Computed values

| compound | symmetry | case | functional | remark | result |
|---|---|---|---|---|---|
| elemental silicon | - | tin–vacancy pair (Vac_Si–Sn_Si), μ_tot(q = 0) = 2 μB, μ_tot(q = -1) = 1 μB | DD-r²SCAN | it has rearranged away from the named sites; the spin is unsure | mass-weighted displacement ΔQ between charge states 0 and -1 0.78 amu^½ Å; maximum displacement of any atom between the q = 0 and q = -1 geometries 0.05 angstrom |
| zincblende SiGe | No. 216 | silicon vacancy defect (Vac_Si), alloy with ordered site occupancy, spin-only moment 1 μ_B at charge state +1, 0 μ_B at charge state 0 | DD-r²SCAN | the spin is unsure | mass-weighted displacement ΔQ between charge states +1 and 0 5.39 amu^½ Å; maximum displacement of any atom between the q = +1 and q = 0 geometries 0.25 angstrom |
| baddeleyite-type hafnium(IV) oxide | - | nitrogen interstitial (N_i), M_tot = 0 μ_B at q = +1, M_tot = 1 μ_B at q = 0, metastable state at q = 0 | DFT-HSE06 | depends on the cell's size | mass-weighted displacement ΔQ between charge states +1 and 0 2.14 amu^½ Å; maximum displacement of any atom between the q = +1 and q = 0 geometries 0.19 angstrom |
| β-trisilicon tetranitride | - | nitrogen vacancy defect (Vac_N), N sublattice position coordinated by 3 Si atoms, mean separation 1.73 Å, total spin magnetization 0 μB (charge state +1), 1 μB (charge state 0) | DD-r²SCAN | - | mass-weighted displacement ΔQ between charge states +1 and 0 2.37 amu^½ Å; maximum displacement of any atom between the q = +1 and q = 0 geometries 0.22 angstrom |
| extra H atom at an interstitial site near the amorphous HfO2/amorphous InGaZnO4 interface | - | 6.8 Å inside a-InGaZnO4 from interface 1, O coordination number 1 (q = +1) and 1 (q = -1) | DFT-HSE06 | one site in one model; one charge is only metastable; the glass itself may hold the carrier; the H stays a proton, with its electrons on the stack's own atoms; this method missed its lab check; includes rebonding | mass-weighted displacement ΔQ between charge states +1 and -1 10.2 amu^½ Å |
| O vacancy in the vicinity of the a-InGa3Zn2O8/a-Al2O3 interface | - | site in the amorphous InGa3Zn2O8 film, 2.6 Å off interface 1, bonds to 1 gallium and 2 zinc | DFT-HSE06 | one site in one model; the glass itself may hold the carrier; includes a wider rearrangement of the stack; not converged with the cell's size; a lower structure may be missing; this method missed its lab check; includes rebonding | mass-weighted displacement ΔQ between charge states +2 and 0 23.7 amu^½ Å |
| 4H-SiC | P63mc | Ag on Si's site, on the hexagonal site of Si, net spin 2 μB at charge -1 and 1 μB at charge -2 | DD-r²SCAN | the spin is unsure | mass-weighted displacement ΔQ between charge states -1 and -2 0.75 amu^½ Å; maximum displacement of any atom between the q = -1 and q = -2 geometries 0.04 angstrom |
| diamond-cubic Ge | Fd-3m | Pt on Ge's site, net spin 1 μB at charge -1 and 0 μB at charge -2 | DFT-HSE06 | the spin is unsure | mass-weighted displacement ΔQ between charge states -1 and -2 3.71 amu^½ Å; maximum displacement of any atom between the q = -1 and q = -2 geometries 0.16 angstrom |
| hafnium(IV) silicate | No. 141 | phosphorus-for-silicon substitution (P_Si), μ_tot(q = 0) = 1 μB, μ_tot(q = -1) = 0 μB | DFT-r2SCAN | one charge is never the lowest (negative U); it has rearranged away from the named sites | mass-weighted displacement ΔQ between charge states 0 and -1 7.53 amu^½ Å; maximum displacement of any atom between the q = 0 and q = -1 geometries 0.97 angstrom |
| baddeleyite (zirconium(IV) oxide) | - | sulfur-for-oxygen substitution (S_O), O sublattice position coordinated by 3 Zr atoms, mean separation 2.09 Å, total spin magnetization 0 μB (charge state +2), 1 μB (charge state +1) | DFT-HSE06 | it has rearranged away from the named sites; one charge is never the lowest (negative U) | mass-weighted displacement ΔQ between charge states +2 and +1 3.76 amu^½ Å; maximum displacement of any atom between the q = +2 and q = +1 geometries 0.41 angstrom |
| gallium mononitride | - | nitrogen vacancy defect complexed with an indium-for-gallium substitution (Vac_N–In_Ga), μ_tot(q = +1) = 0 μB, μ_tot(q = 0) = 1 μB | DD-r²SCAN | - | mass-weighted displacement ΔQ between charge states +1 and 0 2.63 amu^½ Å; maximum displacement of any atom between the q = +1 and q = 0 geometries 0.15 angstrom |
| InGaZnO4 | P2/m | Re on Ga's site, with its cations ordered, net spin 0 μB at charge +4 and 1 μB at charge +3 | DFT-HSE06 | - | mass-weighted displacement ΔQ between charge states +4 and +3 2.60 amu^½ Å; maximum displacement of any atom between the q = +4 and q = +3 geometries 0.12 angstrom |